Simulation summary

Crystal & Space group & Case & Theory & Remark & Result \\
\hline
F$_{2}$Fe$_{2}$OSe$_{2}$Sr$_{2}$ & I4/mmm & interstitial gallium & DFT-r2SCAN & - & volume change on inserting one Ga atom 25.9 Å^3; M$_{tot}$(host cell + one Ga atom) − M$_{tot}$(host cell) 3 μ_B \\
AlBa$_{4}$Si$_{3}$ & Pmm2 & interstitial gallium & DFT-r2SCAN & with one Si atom pushed out of its site & volume change on inserting one Ga atom 48.1 Å^3 \\